Calculated properties

transition-state theory on rev-vdW-DF2//r²SCAN+rVV10 run on amorphous Al2O3 with 7.2 OH per nm², reaction O-H* + Mo(PhEt)2 → O-Mo(PhEt)(PhEt·H)* (Mo(PhEt)2 = bis(ethylbenzene)molybdenum) at a full inhibitor layer of aniline (bound by aniline + OH* → C6H6N* + H2O; 4.5 per nm²), less one molecule per cell,, 1.11 nm² cell, gas at 10 Pa (remark: not checked against measurements; from a constrained structure, not a true saddle; one patch of a glass that a learned potential made; the slab has a lower form; with estimated vibrations) finished: log10 k_fwd (k_fwd in s⁻¹, adsorbed reactant) at 250 °C = -54.5
a mean-field microkinetic model on RPBE//rev-vdW-DF2 (worse than guessing on published processes) run on NbF5/SiH4/H2 thermal ALD of NbSi2 (dosed in that order) on Si-terminated NbSi2(10-12), doses: 10 Pa for 2 s then 100 Pa for 10 s then 100 Pa for 10 s, with 5 s purges (remark: this model missed its lab check; saturation is unsure, as dense layers rebuild the surface; no growth of NbSi2; that may be false, as this functional puts deposition too far uphill) finished: net growth per cycle of niobium at a deposition temperature of 100 °C = 0.00 atoms/nm², net growth per cycle of silicon at a deposition temperature of 100 °C = 0.00 atoms/nm², net growth per cycle of niobium at a deposition temperature of 200 °C = 0.00 atoms/nm², net growth per cycle of silicon at a deposition temperature of 200 °C = 0.00 atoms/nm², net growth per cycle of niobium at a deposition temperature of 300 °C = 0.00 atoms/nm², net growth per cycle of silicon at a deposition temperature of 300 °C = 0.00 atoms/nm²
r²SCAN with HSE06 band edges run on Cu2O (Pn-3m), As on Cu's site (remark: a charge may not be stable; such peaks were too low in GaN) finished: emission peak energy for radiative hole capture in charge state -1 = 0.99 eV
r2SCAN meta-GGA run on platinum dialuminide (PtAl₂) (Fm3̄m, #225), Cl atom occupying a Pt lattice site finished: ΔV_rel, 192-site supercell = 14.6 Å3, minimum interatomic distance between the defect atom and Al = 2.87 Å, QTAIM charge of the Cl defect atom = -1.05 e
HSE06 (relaxed in HSE06) run on Cl_O defect in a-In-Zn-O (In/Zn = 5/1), O site originally coordinated by three In atoms at 2.10, 2.11 and 2.15 Å (remark: a learned potential made the glass; not checked against measurements; one site in one model; may include the glass's own relaxation; includes a lasting rearrangement of the glass) finished: (+/-) thermodynamic transition level below the conduction band edge = -1.57 eV
rev-vdW-DF2 run on the reaction cyclo[CCCHCHCHCH]* → CCHCHCHCHC* on Si-terminated C54-TiSi2(111) (remark: this method missed its lab check; the surface itself rearranges; a much lower path may exist) finished: forward barrier E_a,fwd, referenced to the adsorbed reactant = 2.06 eV
HSE06 ΔSCF on r²SCAN geometries run on amorphous In-Ga mixed oxide with a molar In-to-Ga ratio of 1:1, random atom, defect-free (remark: not checked against measurements; a learned potential made the glass) finished: mean shift in O 1s core-electron binding energy (ΔCEBE) across the 3 sites whose first coordination shell is 3 In, measured from the O average in the defect-free film = -0.60 eV, mean O 1s binding-energy shift of the 5 sites coordinated by 3 In and 1 Ga, referenced to the mean for O in the defect-free film = 0.20 eV, mean O 1s binding-energy shift of the 8 sites coordinated by 1 In and 2 Ga, referenced to the mean for O in the defect-free film = 0.24 eV
optB86b-vdW on r²SCAN geometries run on ZrC (Fm-3m), Ru migration by the vacancy mechanism, on C's site, paired with a vacancy of C (remark: not checked against measurements) finished: solute–vacancy binding enthalpy at 0 K (positive when the pair is bound) = 0.58 eV
optB86b-vdW run on single-layer WS2 stacked on polar single-layer CuGaP2Se6, 2×2 on 1×1 unit cells, polar layer strained to match, value with its dipole toward WS2 minus value with it pointing away (remark: not checked against measurements) finished: energy change per unit area = -1.61 meV Å⁻², change in the vacuum-to-vacuum electrostatic potential difference, Δ(φ_above − φ_below) = 0.584 V, valence-band offset shift Δ[E_v(WS2) − E_v(polar layer)] = -0.230 eV, change in conduction band offset (WS2 CBM minus polar-layer CBM) = -0.296 eV, relative electrostatic potential shift ΔV_avg (WS2 atomic-site average minus polar-layer atomic-site average) = 0.253 V
harmonic transition-state theory on RPBE//rev-vdW-DF2 run on the reaction AlH2(Cp)* → AlH(Cp)* + H* on Al-terminated RuAl(100) (remark: the saddle has no imaginary mode on a rigid slab) finished: log₁₀ of the forward rate constant k_f (s⁻¹) at 200 °C = 3.9, log₁₀ of the forward rate constant k_f (s⁻¹) at 300 °C = 5.5, log₁₀ of the forward rate constant k_f (s⁻¹) at 400 °C = 6.6, log10(k_rev/s⁻¹) at 300 °C, per site at unit coverages = 10.6, log10 of the probability of reaction per surface impingement from the gas at 300 °C = -0.1
binary-encounter-Bethe (BEB) theory on Hartree-Fock orbitals with an ωB97M-V threshold run on gaseous Cr(PF3), name: (trifluorophosphine)chromium (remark: not checked against measurements; Hartree-Fock's electronic state may differ from DFT's) finished: total electron-impact ionization cross section at the peak = 9.23 Å², electron energy at the ionization cross section maximum = 92 eV
DFT (PBEsol) run on O_N in a stack of (010)-oriented m-ZrO2 between (001)-oriented TiN electrodes, interface 1, first electrode layer from the oxide, 5 titanium neighbours, N = 9.2×10¹³ cm⁻² (remark: one site in one model; not checked against measurements) finished: defect formation energy, E_F set by the metal electrode, μ from the total energies of the O2 and N2 molecules = -2.19 eV
HSE06 on r²SCAN geometries run on an extra Mo atom in hydrogenated amorphous carbon (a-C:H) with 36% H, charge +1, Fermi level at mid-gap, mean over cells' lowest sites (remark: not checked against measurements; the glass is a bond-switching model) finished: dissolution energy with respect to a free Mo atom = -2.04 eV
r²SCAN+rVV10 run on one Bi atom on free-standing monolayer 1T-HfSe2 with one Se vacancy in the upper face, where it lands from above finished: QTAIM charge of Bi = -0.51 e, m_Hirshfeld(Bi) = 0.43 μB, total magnetic moment = 1 μB, shortest Bi-Hf distance = 2.97 Å
r²SCAN-D4/SMD//B3LYP-D4 with 12 explicit outer waters run on ligand exchange between [WO2F3(OH)]²⁻ and HF in water (yielding [WO2F4]²⁻ + H2O) (remark: not checked against measurements, and ωB97M-V/SMD's mean absolute error on binding constants is 1.8 log units) finished: log K value for the reaction at 25 °C = 3.9
r²SCAN+rVV10 with HSE06 band edges run on tellurantimony (Sb2Te3), interstitial phosphorus (P_{i}) (remark: a lower state may be missing; this method missed its lab check) finished: highest stable charge state = 0.00 e, lowest stable defect charge state = -1 e
r²SCAN+rVV10 run on a free-standing (101) film of 8 cation layers cut from tetragonal (P42/nmc) Hf0.5Zr0.5O2, indexed on a 3.6 × 3.6 × 5.2 Å cell, Hf and Zr in alternate planes, bare (remark: not checked against measurements) finished: average bond length in cation layer 1 from the surface (averaged over both surfaces) = 2.159 Å, average bond length in cation layer 2 from the surface (averaged over both surfaces) = 2.155 Å, average bond length in cation layer 3 from the surface (averaged over both surfaces) = 2.154 Å, average bond length in cation layer 4 from the surface (averaged over both surfaces) = 2.151 Å
r²SCAN+rVV10//rev-vdW-DF2 run on adsorbed CCHCH(O)CHCHC on Ru(10-15) (remark: the same calculation in rev-vdW-DF2 missed its lab check) finished: E_f [CH4(g)/H2O(g)/H2(g) reference] = 6.10 eV
PBE0-D3(BJ) run on gas-phase reaction GeH3Ph → GeH2 + C6H6 (remark: not checked against measurements) finished: Δ‡H at 298 K (one step) = 224.8 kJ/mol, S_TS − S_reactants at 298 K and 1 bar, single step = -6 J/(mol K)
optB88-vdW//rev-vdW-DF2 run on CH3C(O)CHCCH2/Al3Sc(111) with mixed Al/Sc termination (remark: the same calculation in rev-vdW-DF2 missed its lab check) finished: energy of adsorption (negative = exothermic) = -3.29 eV, E_f [CH4(g)/H2O(g)/H2(g) reference] = 3.85 eV
r²SCAN-D4//ωB97X-D3(BJ) run on gas-phase ion-pair formation e⁻ + InMe3(PMe3) → InMe2(PMe3)⁺ + CH3⁻ + e⁻ (remark: not checked against measurements) finished: 0 K thermochemical limit for the reaction = 7.47 eV
r²SCAN+rVV10 run on gaseous bis(hexafluoroacetylacetonato)palladium (Pd(hfac)2), C atom (bonded to H and 2 C; one of 2 alike), one molecule in free space finished: bond distance R(C–H) = 1.08 Å, carbon–carbon bond length = 1.39 Å
HSE06-D3(BJ)//r²SCAN+rVV10 run on amorphous SiO2 (4.1 OH/nm²), etch step (*O)2Si(OH)2 + H2O(g) + H2O(g) → (*O)Si(OH)3 + *OH + H2O(g) (H2O breaking the Si-O back bond, with a second H2O as the proton's relay), four-coordinate silicon site, initial bond distances to oxygen 1.60, 1.63, 1.64 and 1.64 Å, 1.45 nm² cell (remark: r2SCAN+rVV10 missed its lab check on barriers; a higher saddle may lie on the way; one patch of a glass that a learned potential made; one site of one small amorphous model; the surface is metastable, as it has a lower form) finished: barrier height measured from the adsorbed state = 1.26 eV, E_TS − E_separated reactants = -0.02 eV
transition-state theory on optB88-vdW//r²SCAN+rVV10 run on amorphous Si3N4 film surface with NH2 and NH site densities of 4.3 and 4.3 nm⁻², respectively, (tert-butyl)phosphine adsorbed, cell footprint 1.16 nm² (remark: not checked against measurements; one patch of a glass that a learned potential made; the slab has a lower form) finished: activation energy for molecular desorption from the Arrhenius equation at 250 °C = 0.52 eV, log10 of the molecular desorption rate constant in s⁻¹ at 150 °C = 10.0, log10 of the molecular desorption rate constant in s⁻¹ at 250 °C = 11.2, log10 of the molecular desorption rate constant in s⁻¹ at 350 °C = 12.0, log10 of the molecular desorption rate constant in s⁻¹ at 450 °C = 12.6